First-principles data

tetragonal WNiSr2O6, N_{O} (6-fold site), doped with 8.33% nitrogen / DFT (r2SCAN) / lattice parameter a: 5.554 Å / c: 7.838 Å / average nearest-neighbor distance at the 2-coordinate dopant site: 1.887 Å / per-atom volume change ΔV/V0: -1.513 %
GaAlSc4Y2N8 [No. 1] / DFT (LDA) / average electron effective mass: 0.28 m_e
ordered AlP0.5As0.5 [No. 160], biaxially strained by -1% in the (0001) plane ({111} in cubic notation) / DFT-PBEsol / lattice parameter a: 3.902 Å / c: 19.43 Å
Hg3Cd3S2Se4 [No. 156], Sb_{Se} (site 2 of 4), doped with 8.33% antimony / DFT (r2SCAN) / lattice parameter a: 4.301 Å / c: 21.25 Å / average nearest-neighbor distance at the 4-coordinate dopant site: 2.725 Å / per-atom volume change ΔV/V0: 0.872 %
α-Ti [P63/mmc] / WC / average DOS within approximately ±0.4 eV of the Fermi level: 1.248 states/eV per atom
CoNiAl2 [Pmma], (100) surface, 6.1 Å film / DFT (r2SCAN) / work function Φ: 4.95 eV
ordered Sn0.5Ge0.5O2(1 0 0) [No. 65], t_film = 12.9 Å / hybrid DFT (HSE06) / calculated smallest direct gap: 2.311 eV
Al(0 0 1) [No. 225], t_film = 6.0 Å / DFT-PBEsol / surface energy σ: 1.13 J/m2 [measured: Al (Fm-3m): mean surface energy 1.08 J/m² (at the melting point)]
ordered WS1.75Se0.25 [No. 8], W_{i}⁰, 24-atom simulation cell / PBE+D3(BJ) (remark: doubtful) / total spin moment ms of the cell: 0.144 μ_B / largest local magnetic moment (spin contribution): 0.044 μ_B
GaTe, V_{Ga}⁰ (site 3 of 3) in a sheet, 36-atom simulation cell / DFT-PBEsol / geometric thickness (center to center of the outermost atoms): 5.299 Å / mean radial shift ⟨Δr⟩ of the defect's first neighbours (negative if inward): -0.247 Å / displacement d_max of the most displaced host atom: 0.834 Å
Sn2GeZnO4 [No. 6], sheet, 2L / HSE06@PBE / calculated smallest direct gap: 2.144 eV
Cu3Au-type Au3Pd(1 1 1), t_film = 4.7 Å / PET-MAD-S 1.6 (machine-learned potential) / surface energy σ: 1.06 J/m2